Relaxed structures from a DFT study of interstitial O at the Si core of the Frank partial of vacancy type in SiC (P63mc)

They can include metastable forms and reference structures, such as a clean host or a free molecule. Learned potentials proposed many of the starting structures, and made any amorphous part.

The defect in the perfect supercell (C384OSi384, charge -1, net moment 1 μB), relaxed in r2SCAN:
769
Lattice="15.992 -20.1532 0 15.992 20.1532 0 0 0 12.3107" pbc="T T T"
C 15.991 -18.262 0.005
Si 17.77 -17.635 0.003
C 17.769 -15.737 0.001
Si 15.992 -15.116 0.003
C 10.661 -13.228 0.001
C 15.992 -13.226 0.002
C 21.324 -13.225 0
Si 14.215 -12.597 0.001
Si 19.546 -12.596 0.001
C 14.215 -10.701 0
C 19.546 -10.701 0
Si 10.661 -10.078 -0.001
Si 15.992 -10.078 0.001
Si 21.322 -10.078 0
C 15.992 -8.189 0
C 21.321 -8.189 0
Si 17.768 -7.559 0
Si 23.099 -7.559 0
C 17.769 -5.664 0
C 23.096 -5.664 0.001
Si 15.992 -5.041 -0.001
Si 21.321 -5.04 0
Si 26.649 -5.041 -0.001
C 15.993 -3.152 -0.001
C 21.319 -3.152 0.001
Si 19.544 -2.521 0
C 19.544 -0.626 0
C 24.871 -0.626 0.001
C 30.205 -0.627 0.007
Si 0.002 -0.006 0.01
Si 15.993 -0.003 -0.001
Si 21.321 -0.003 0.001
Si 26.651 -0.003 0.003
C 15.993 1.886 -0.001
C 21.322 1.886 0.001
C 26.651 1.887 0.003
Si 7.11 2.518 -0.001
Si 17.77 2.517 0
Si 23.099 2.517 0.002
Si 28.43 2.516 0.005
C 7.11 4.415 -0.001
C 17.77 4.41 -0.001
C 23.099 4.412 0.001
C 28.429 4.413 0.003
Si 5.332 5.038 -0.001
Si 15.993 5.035 -0.001
Si 21.323 5.035 0
Si 26.654 5.036 0.002
Si 14.215 7.554 -0.001
Si 24.877 7.555 0
C 14.214 9.446 -0.001
C 8.884 9.451 -0.001
Si 10.661 10.075 -0.001
C 10.658 11.961 -0.001
Si 15.994 15.123 0.005
C 16.005 17.004 0.026
Si 14.23 17.626 0.012
C 2.75 -3.234 1.41
Si 15.104 -17.636 1.544
C 15.102 -15.737 1.541
Si 13.327 -15.117 1.542
Si 18.658 -15.116 1.54
C 13.326 -13.227 1.54
C 18.658 -13.225 1.54
Si 11.55 -12.597 1.539
Si 16.881 -12.596 1.54
C 11.55 -10.702 1.538
C 16.88 -10.701 1.539
C 22.211 -10.701 1.539
Si 7.996 -10.079 1.537
Si 13.326 -10.078 1.539
Si 18.657 -10.078 1.539
C 7.998 -8.192 1.535
C 13.327 -8.19 1.538
C 18.657 -8.189 1.539
C 23.986 -8.19 1.539
Si 9.773 -7.558 1.536
Si 15.103 -7.559 1.538
Si 20.434 -7.559 1.539
Si 25.764 -7.559 1.539
C 9.777 -5.665 1.536
C 15.104 -5.664 1.538
C 20.433 -5.664 1.539
C 25.761 -5.665 1.539
Si 7.998 -5.039 1.535
Si 13.327 -5.04 1.537
Si 18.657 -5.041 1.539
Si 23.986 -5.04 1.539
C 8.006 -3.151 1.532
C 13.33 -3.152 1.537
C 18.656 -3.152 1.539
C 23.982 -3.152 1.539
C 29.282 -3.155 1.525
Si 6.222 -2.519 1.533
Si 11.552 -2.521 1.536
Si 16.881 -2.521 1.538
Si 22.208 -2.521 1.539
Si 27.526 -2.522 1.532
C 0.888 -0.608 1.542
C 6.239 -0.619 1.53
C 11.554 -0.625 1.536
C 16.881 -0.626 1.538
C 22.208 -0.626 1.54
C 27.533 -0.626 1.541
Si 2.684 0 1.544
Si 8.006 -0.001 1.532
Si 13.329 -0.002 1.537
Si 18.657 -0.003 1.539
Si 23.986 -0.003 1.54
Si 29.317 -0.007 1.546
C 2.672 1.896 1.538
C 8.005 1.891 1.536
C 13.329 1.886 1.537
C 18.658 1.886 1.539
C 23.986 1.886 1.54
C 29.316 1.887 1.543
Si 4.448 2.523 1.539
Si 9.777 2.519 1.536
Si 15.105 2.517 1.538
Si 20.434 2.517 1.539
Si 25.765 2.517 1.542
C 4.445 4.42 1.538
C 9.777 4.414 1.537
C 15.105 4.411 1.538
C 20.434 4.411 1.539
C 25.764 4.412 1.541
Si 8 5.041 1.537
Si 13.328 5.035 1.538
Si 18.658 5.035 1.538
Si 23.989 5.035 1.54
C 7.998 6.929 1.537
C 13.327 6.923 1.538
C 18.658 6.922 1.537
C 23.988 6.923 1.538
Si 6.22 7.558 1.538
Si 11.55 7.555 1.538
Si 16.881 7.554 1.538
Si 22.212 7.554 1.537
C 11.547 9.448 1.538
C 16.88 9.446 1.537
C 22.212 9.446 1.536
Si 7.996 10.075 1.538
Si 13.325 10.072 1.538
Si 18.657 10.073 1.536
C 13.321 11.956 1.537
C 18.659 11.957 1.532
Si 15.099 12.586 1.531
Si 20.441 12.585 1.534
C 15.09 14.467 1.526
C 20.452 14.466 1.53
Si 13.321 15.111 1.535
Si 18.677 15.093 1.503
Si 16.946 17.607 1.655
Si 3.525 -2.494 3.022
C 15.986 -18.257 3.085
Si 17.769 -17.637 3.079
C 17.769 -15.737 3.079
Si 15.992 -15.117 3.08
C 10.661 -13.228 3.078
C 15.992 -13.226 3.079
C 21.324 -13.224 3.078
Si 14.215 -12.597 3.079
Si 19.546 -12.596 3.078
C 8.885 -10.703 3.076
C 14.215 -10.701 3.078
C 19.546 -10.7 3.078
Si 10.661 -10.078 3.077
Si 15.992 -10.078 3.078
Si 21.323 -10.078 3.078
C 10.662 -8.19 3.076
C 15.992 -8.189 3.077
C 21.322 -8.189 3.078
Si 7.108 -7.559 3.074
Si 12.438 -7.558 3.076
Si 17.768 -7.559 3.078
Si 23.099 -7.558 3.078
C 7.112 -5.667 3.073
C 12.44 -5.664 3.076
C 17.769 -5.664 3.078
C 23.097 -5.664 3.079
Si 5.331 -5.034 3.067
Si 10.662 -5.04 3.075
Si 15.992 -5.041 3.077
Si 21.322 -5.04 3.078
Si 26.651 -5.039 3.079
C 5.339 -3.151 3.067
C 10.666 -3.151 3.075
C 15.993 -3.152 3.077
C 21.32 -3.152 3.078
C 26.642 -3.151 3.08
Si 8.887 -2.52 3.073
Si 14.216 -2.521 3.076
Si 19.545 -2.521 3.078
Si 24.871 -2.521 3.079
C 3.641 -0.567 3.071
C 8.892 -0.624 3.074
C 14.217 -0.626 3.076
C 19.545 -0.626 3.078
C 24.871 -0.626 3.08
C 30.192 -0.634 3.084
Si 5.372 0.033 3.072
Si 10.665 -0.002 3.075
Si 15.993 -0.003 3.077
Si 21.322 -0.003 3.078
Si 26.651 -0.004 3.081
Si 31.978 -0.001 3.099
C 5.355 1.918 3.077
C 10.666 1.888 3.076
C 15.993 1.886 3.077
C 21.322 1.886 3.078
C 26.651 1.887 3.081
Si 7.121 2.533 3.076
Si 12.441 2.518 3.076
Si 17.77 2.517 3.077
Si 23.1 2.517 3.079
Si 28.431 2.516 3.082
C 7.117 4.425 3.077
C 12.441 4.412 3.077
C 17.77 4.41 3.077
C 23.099 4.411 3.079
C 28.429 4.413 3.081
Si 5.334 5.039 3.077
Si 10.663 5.037 3.077
Si 15.993 5.035 3.077
Si 21.323 5.035 3.078
Si 26.654 5.035 3.08
C 10.662 6.925 3.077
C 15.992 6.922 3.076
C 21.323 6.922 3.077
Si 8.885 7.558 3.077
Si 14.215 7.554 3.077
Si 19.546 7.554 3.076
Si 24.877 7.555 3.077
C 14.213 9.447 3.077
C 19.546 9.446 3.075
C 8.883 9.452 3.078
Si 10.661 10.075 3.077
Si 15.991 10.073 3.076
Si 21.324 10.069 3.075
C 10.659 11.962 3.078
C 15.988 11.956 3.075
C 21.327 11.951 3.074
Si 12.437 12.593 3.077
Si 17.764 12.594 3.068
C 12.433 14.487 3.079
C 17.758 14.488 3.057
Si 15.952 15.093 3.078
C 15.836 16.919 3.086
Si 14.157 17.61 3.076
O 1.852 -2.117 3.209
Si 15.101 -17.631 4.625
C 15.101 -15.734 4.621
Si 13.326 -15.116 4.62
Si 18.657 -15.115 4.617
C 13.326 -13.226 4.618
C 18.658 -13.225 4.617
Si 11.549 -12.597 4.617
Si 16.88 -12.596 4.618
C 11.55 -10.702 4.616
C 16.88 -10.701 4.617
C 22.211 -10.701 4.617
Si 7.996 -10.079 4.615
Si 13.326 -10.078 4.616
Si 18.657 -10.078 4.617
C 7.997 -8.191 4.614
C 13.327 -8.189 4.615
C 18.657 -8.189 4.617
C 23.986 -8.19 4.617
Si 9.772 -7.558 4.614
Si 15.103 -7.559 4.616
Si 20.434 -7.559 4.617
Si 25.764 -7.558 4.617
C 9.775 -5.664 4.614
C 15.104 -5.664 4.616
C 20.433 -5.664 4.617
C 25.761 -5.664 4.618
Si 7.996 -5.038 4.611
Si 13.327 -5.04 4.615
Si 18.657 -5.041 4.616
Si 23.986 -5.04 4.618
C 13.33 -3.152 4.614
C 18.657 -3.152 4.616
C 23.982 -3.152 4.619
C 29.283 -3.153 4.635
C 8.002 -3.149 4.612
Si 6.218 -2.516 4.6
Si 11.552 -2.521 4.613
Si 16.881 -2.521 4.615
Si 22.208 -2.521 4.618
Si 27.525 -2.522 4.627
C 6.237 -0.617 4.616
C 11.554 -0.625 4.614
C 16.881 -0.626 4.615
C 22.208 -0.626 4.617
C 27.532 -0.625 4.622
Si 2.661 0 4.607
Si 8.005 0 4.616
Si 13.329 -0.002 4.615
Si 18.657 -0.003 4.616
Si 23.986 -0.003 4.619
Si 29.315 -0.006 4.622
C 2.667 1.897 4.62
C 8.005 1.892 4.615
C 13.329 1.886 4.615
C 18.658 1.886 4.616
C 23.986 1.886 4.618
C 29.315 1.888 4.623
Si 4.445 2.523 4.614
Si 9.777 2.519 4.616
Si 15.105 2.517 4.616
Si 20.435 2.517 4.617
Si 25.765 2.517 4.619
C 4.444 4.42 4.617
C 9.777 4.415 4.616
C 15.105 4.411 4.616
C 20.434 4.411 4.617
C 25.764 4.412 4.619
Si 8 5.041 4.617
Si 13.328 5.035 4.616
Si 18.658 5.035 4.616
Si 23.989 5.035 4.617
C 7.998 6.929 4.617
C 13.327 6.923 4.616
C 18.657 6.922 4.615
C 23.988 6.923 4.616
Si 6.22 7.558 4.617
Si 11.55 7.555 4.616
Si 16.881 7.554 4.615
Si 22.212 7.554 4.616
C 11.547 9.448 4.616
C 16.88 9.446 4.615
C 22.212 9.447 4.615
Si 7.996 10.075 4.617
Si 13.325 10.072 4.616
Si 18.657 10.073 4.613
C 13.321 11.955 4.617
C 18.656 11.959 4.611
Si 15.098 12.585 4.621
Si 20.438 12.586 4.61
C 15.089 14.465 4.628
C 20.443 14.472 4.607
Si 13.32 15.112 4.622
Si 18.652 15.063 4.606
Si 16.847 17.66 4.564
C 2.733 -3.253 4.722
C 0.84 -0.566 4.689
Si 5.328 -5.037 6.146
Si 8.888 -2.52 6.149
Si 5.335 0.001 6.149
Si 15.969 -20.122 6.192
C 15.98 -18.236 6.178
Si 17.766 -17.63 6.158
C 17.768 -15.733 6.158
Si 15.99 -15.115 6.16
C 10.661 -13.228 6.156
C 15.991 -13.224 6.157
C 21.324 -13.225 6.156
Si 14.215 -12.596 6.157
Si 19.546 -12.596 6.156
C 8.885 -10.703 6.154
C 14.215 -10.701 6.155
C 19.546 -10.701 6.156
Si 10.661 -10.078 6.154
Si 15.992 -10.078 6.156
Si 21.322 -10.078 6.156
C 10.662 -8.19 6.153
C 15.992 -8.189 6.155
C 21.321 -8.189 6.156
Si 7.107 -7.558 6.152
Si 12.438 -7.558 6.154
Si 17.768 -7.559 6.155
Si 23.099 -7.559 6.156
C 7.109 -5.663 6.151
C 12.44 -5.664 6.154
C 17.769 -5.664 6.155
C 23.097 -5.664 6.156
Si 10.662 -5.04 6.152
Si 15.992 -5.041 6.154
Si 21.322 -5.04 6.156
Si 26.649 -5.04 6.159
C 10.667 -3.151 6.152
C 15.993 -3.152 6.154
C 21.32 -3.152 6.156
C 26.638 -3.152 6.164
C 5.346 -3.147 6.153
Si 3.573 -2.503 6.181
Si 14.217 -2.521 6.153
Si 19.545 -2.521 6.155
Si 24.869 -2.521 6.16
C 3.558 -0.618 6.156
C 8.894 -0.624 6.154
C 14.218 -0.626 6.154
C 19.545 -0.626 6.155
C 24.87 -0.626 6.159
C 30.191 -0.62 6.17
Si 10.666 -0.002 6.154
Si 15.993 -0.003 6.154
Si 21.322 -0.003 6.156
Si 26.65 -0.003 6.16
C 5.334 1.892 6.154
C 10.666 1.887 6.154
C 15.994 1.886 6.154
C 21.322 1.886 6.156
C 26.651 1.888 6.16
Si 7.11 2.52 6.153
Si 12.441 2.518 6.154
Si 17.77 2.517 6.155
Si 23.1 2.517 6.157
Si 28.43 2.517 6.161
C 7.11 4.416 6.154
C 12.44 4.412 6.155
C 17.77 4.41 6.155
C 23.099 4.412 6.156
C 28.429 4.415 6.159
Si 5.331 5.038 6.155
Si 10.663 5.037 6.155
Si 15.993 5.035 6.154
Si 21.323 5.035 6.155
Si 26.654 5.036 6.157
C 10.662 6.925 6.155
C 15.992 6.922 6.154
C 21.323 6.923 6.155
Si 8.885 7.558 6.156
Si 14.215 7.554 6.155
Si 19.546 7.555 6.154
Si 24.876 7.556 6.155
C 14.213 9.446 6.155
C 19.546 9.447 6.152
C 8.884 9.451 6.156
Si 10.661 10.075 6.155
Si 15.991 10.069 6.155
Si 21.323 10.072 6.153
C 10.658 11.962 6.156
C 15.989 11.951 6.157
C 21.324 11.958 6.152
Si 12.436 12.593 6.156
Si 17.764 12.585 6.154
C 12.43 14.486 6.16
C 17.759 14.471 6.154
Si 15.985 15.118 6.152
C 15.983 17.002 6.157
Si 14.212 17.633 6.159
Si 15.098 -17.622 7.709
C 15.099 -15.729 7.703
Si 13.324 -15.113 7.699
Si 18.657 -15.115 7.696
C 13.325 -13.224 7.696
C 18.658 -13.225 7.695
Si 11.549 -12.596 7.695
Si 16.881 -12.596 7.696
C 11.549 -10.701 7.693
C 16.88 -10.7 7.695
C 22.211 -10.701 7.695
Si 7.996 -10.078 7.692
Si 13.326 -10.078 7.694
Si 18.657 -10.078 7.695
C 7.997 -8.19 7.691
C 13.327 -8.189 7.693
C 18.657 -8.189 7.694
C 23.986 -8.19 7.695
Si 9.773 -7.558 7.692
Si 15.104 -7.559 7.694
Si 20.433 -7.559 7.694
Si 25.764 -7.559 7.695
C 9.775 -5.664 7.691
C 15.105 -5.664 7.693
C 20.432 -5.664 7.694
C 25.76 -5.665 7.697
Si 7.997 -5.039 7.689
Si 13.328 -5.04 7.692
Si 18.657 -5.041 7.694
Si 23.985 -5.04 7.696
C 8.006 -3.151 7.69
C 13.331 -3.152 7.692
C 18.656 -3.152 7.694
C 23.981 -3.152 7.698
C 29.311 -3.151 7.7
C 2.663 -3.148 7.692
Si 6.229 -2.518 7.689
Si 11.554 -2.521 7.69
Si 16.881 -2.521 7.693
Si 22.207 -2.521 7.696
Si 27.538 -2.521 7.699
C 0.883 -0.618 7.71
C 6.225 -0.623 7.69
C 11.556 -0.626 7.692
C 16.881 -0.626 7.693
C 22.208 -0.626 7.695
C 27.533 -0.625 7.701
Si 2.661 0.001 7.694
Si 8 -0.001 7.691
Si 13.33 -0.002 7.692
Si 18.657 -0.003 7.694
Si 23.986 -0.003 7.697
Si 29.311 -0.002 7.704
C 2.664 1.892 7.696
C 8 1.889 7.692
C 13.33 1.886 7.693
C 18.658 1.886 7.694
C 23.986 1.886 7.696
C 29.314 1.891 7.703
Si 4.442 2.518 7.693
Si 9.775 2.518 7.693
Si 15.105 2.517 7.693
Si 20.434 2.517 7.695
Si 25.764 2.517 7.698
C 4.443 4.415 7.694
C 9.775 4.413 7.693
C 15.105 4.411 7.693
C 20.434 4.411 7.694
C 25.764 4.413 7.697
Si 7.997 5.037 7.693
Si 13.328 5.036 7.693
Si 18.658 5.035 7.693
Si 23.988 5.036 7.695
C 7.997 6.926 7.694
C 13.327 6.923 7.694
C 18.658 6.922 7.693
C 23.988 6.924 7.694
Si 6.219 7.557 7.695
Si 11.55 7.556 7.694
Si 16.881 7.554 7.693
Si 22.211 7.555 7.693
C 11.549 9.45 7.694
C 16.881 9.445 7.693
C 22.212 9.448 7.692
Si 7.996 10.075 7.695
Si 13.327 10.074 7.694
Si 18.658 10.072 7.692
C 13.325 11.96 7.694
C 18.658 11.957 7.691
Si 15.103 12.595 7.694
Si 20.433 12.595 7.689
C 15.1 14.486 7.695
C 20.433 14.49 7.686
Si 13.325 15.114 7.696
Si 18.653 15.115 7.683
Si 16.871 17.636 7.689
C 15.989 -18.262 9.242
Si 17.768 -17.635 9.236
C 17.768 -15.737 9.235
Si 15.991 -15.113 9.238
C 10.661 -13.227 9.234
C 15.992 -13.224 9.236
C 21.323 -13.227 9.233
Si 14.215 -12.596 9.235
Si 19.546 -12.596 9.234
C 8.885 -10.703 9.231
C 14.215 -10.701 9.233
C 19.546 -10.701 9.233
Si 10.661 -10.078 9.232
Si 15.992 -10.078 9.233
Si 21.322 -10.078 9.233
C 10.663 -8.19 9.231
C 15.992 -8.189 9.233
C 21.321 -8.19 9.233
Si 7.107 -7.558 9.229
Si 12.439 -7.559 9.232
Si 17.768 -7.559 9.233
Si 23.098 -7.559 9.233
C 7.11 -5.664 9.228
C 12.441 -5.664 9.231
C 17.769 -5.664 9.233
C 23.095 -5.665 9.234
Si 5.33 -5.037 9.226
Si 10.664 -5.04 9.229
Si 15.992 -5.04 9.232
Si 21.321 -5.041 9.233
Si 26.652 -5.04 9.235
C 10.67 -3.151 9.228
C 15.993 -3.152 9.232
C 21.318 -3.152 9.234
C 26.647 -3.152 9.237
C 5.337 -3.149 9.223
Si 3.552 -2.519 9.221
Si 8.894 -2.52 9.227
Si 14.217 -2.521 9.231
Si 19.544 -2.521 9.233
Si 24.873 -2.521 9.236
C 3.556 -0.623 9.229
C 8.892 -0.624 9.229
C 14.218 -0.626 9.231
C 19.544 -0.626 9.233
C 24.871 -0.626 9.236
C 30.204 -0.625 9.241
Si 0.001 -0.004 9.247
Si 5.332 -0.002 9.229
Si 10.665 -0.002 9.23
Si 15.993 -0.003 9.232
Si 21.321 -0.003 9.234
Si 26.65 -0.003 9.239
C 5.333 1.889 9.232
C 10.665 1.887 9.231
C 15.994 1.886 9.232
C 21.322 1.886 9.234
C 26.65 1.887 9.238
Si 7.108 2.518 9.231
Si 12.44 2.517 9.232
Si 17.77 2.517 9.232
Si 23.099 2.517 9.235
Si 28.428 2.518 9.24
C 7.109 4.414 9.232
C 12.44 4.412 9.232
C 17.77 4.41 9.232
C 23.099 4.412 9.234
C 28.428 4.414 9.237
Si 5.331 5.036 9.233
Si 10.662 5.036 9.232
Si 15.993 5.035 9.232
Si 21.323 5.035 9.233
Si 26.653 5.036 9.236
C 10.662 6.925 9.232
C 15.992 6.922 9.232
C 21.323 6.922 9.232
Si 8.885 7.557 9.233
Si 14.216 7.555 9.232
Si 19.546 7.554 9.231
Si 24.876 7.556 9.233
C 14.215 9.448 9.232
C 19.547 9.446 9.23
C 8.884 9.451 9.233
Si 10.661 10.075 9.233
Si 15.992 10.074 9.232
Si 21.323 10.074 9.23
C 10.659 11.962 9.233
C 15.991 11.959 9.232
C 21.323 11.962 9.228
Si 12.438 12.595 9.233
Si 17.768 12.594 9.228
C 12.434 14.488 9.235
C 17.767 14.486 9.223
Si 15.989 15.116 9.233
C 15.991 17.003 9.238
Si 14.215 17.63 9.239
C 2.668 -3.154 10.738
Si 15.104 -17.635 10.78
C 15.102 -15.737 10.776
Si 13.326 -15.117 10.775
Si 18.657 -15.117 10.773
C 13.326 -13.226 10.773
C 18.658 -13.226 10.773
Si 11.55 -12.597 10.772
Si 16.881 -12.595 10.774
C 11.55 -10.702 10.771
C 16.881 -10.7 10.773
C 22.211 -10.701 10.772
Si 7.996 -10.079 10.769
Si 13.326 -10.078 10.772
Si 18.657 -10.078 10.772
C 7.998 -8.191 10.768
C 13.327 -8.19 10.771
C 18.657 -8.189 10.772
C 23.986 -8.19 10.772
Si 9.774 -7.559 10.769
Si 15.103 -7.559 10.771
Si 20.433 -7.559 10.772
Si 25.763 -7.559 10.772
C 9.777 -5.665 10.768
C 15.105 -5.664 10.771
C 20.432 -5.664 10.772
C 25.759 -5.666 10.772
Si 8 -5.039 10.766
Si 13.328 -5.04 10.77
Si 18.657 -5.041 10.772
Si 23.985 -5.041 10.772
C 8.011 -3.151 10.761
C 13.331 -3.152 10.77
C 18.656 -3.152 10.772
C 23.98 -3.152 10.772
C 29.317 -3.152 10.778
Si 6.235 -2.52 10.76
Si 11.554 -2.521 10.768
Si 16.881 -2.521 10.771
Si 22.207 -2.521 10.772
Si 27.542 -2.522 10.776
C 0.89 -0.626 10.781
C 6.228 -0.624 10.764
C 11.556 -0.626 10.768
C 16.881 -0.626 10.771
C 22.207 -0.626 10.773
C 27.538 -0.626 10.776
Si 2.668 -0.006 10.775
Si 8 -0.002 10.767
Si 13.33 -0.002 10.77
Si 18.657 -0.003 10.772
Si 23.985 -0.003 10.774
Si 29.32 -0.006 10.781
C 2.666 1.888 10.773
C 8 1.889 10.77
C 13.33 1.886 10.77
C 18.658 1.886 10.772
C 23.986 1.886 10.774
C 29.317 1.887 10.778
Si 4.443 2.517 10.772
Si 9.775 2.518 10.77
Si 15.105 2.517 10.771
Si 20.434 2.517 10.772
Si 25.764 2.517 10.775
C 4.443 4.415 10.772
C 9.775 4.413 10.771
C 15.105 4.411 10.771
C 20.434 4.411 10.772
C 25.764 4.413 10.774
Si 7.997 5.037 10.771
Si 13.328 5.035 10.771
Si 18.658 5.035 10.771
Si 23.988 5.036 10.773
C 7.997 6.926 10.771
C 13.327 6.923 10.771
C 18.658 6.921 10.77
C 23.988 6.924 10.771
Si 6.22 7.557 10.772
Si 11.55 7.556 10.771
Si 16.881 7.554 10.77
Si 22.212 7.555 10.77
C 11.549 9.45 10.771
C 16.881 9.445 10.769
C 22.212 9.448 10.768
Si 7.996 10.075 10.771
Si 13.327 10.074 10.771
Si 18.658 10.072 10.768
C 13.325 11.961 10.771
C 18.659 11.956 10.765
Si 15.104 12.596 10.771
Si 20.434 12.594 10.768
C 15.102 14.487 10.772
C 20.436 14.488 10.765
Si 13.328 15.114 10.774
Si 18.654 15.112 10.762
Si 16.879 17.627 10.792
C 8.885 -10.703 12.309
C 10.662 -8.19 12.308
Si 7.109 -7.56 12.306
Si 12.438 -7.559 12.309
C 7.115 -5.667 12.304
C 12.441 -5.664 12.309
Si 5.337 -5.04 12.305
Si 10.663 -5.04 12.308
C 5.363 -3.152 12.288
C 10.668 -3.152 12.307
C 26.638 -3.153 12.307
Si 3.579 -2.542 12.261
Si 8.89 -2.52 12.305
Si 14.217 -2.521 12.309
Si 24.869 -2.521 12.309
C 3.565 -0.633 12.301
C 8.895 -0.624 12.304
C 14.217 -0.626 12.309
Si 5.335 -0.005 12.307
Si 10.666 -0.002 12.306
C 5.335 1.889 12.309
C 10.666 1.887 12.308
Si 12.441 2.518 12.309
C 12.441 4.412 12.309
Si 10.663 5.037 12.309
C 10.662 6.925 12.309
C 15.992 6.922 12.309
C 21.323 6.922 12.309
Si 8.885 7.558 12.309
Si 19.546 7.554 12.309
C 19.547 9.446 12.307
Si 15.991 10.07 12.308
Si 21.324 10.072 12.306
C 15.99 11.95 12.306
C 21.326 11.956 12.304
Si 12.436 12.593 12.309
Si 17.765 12.587 12.301
C 12.43 14.485 12.308
C 17.764 14.467 12.292
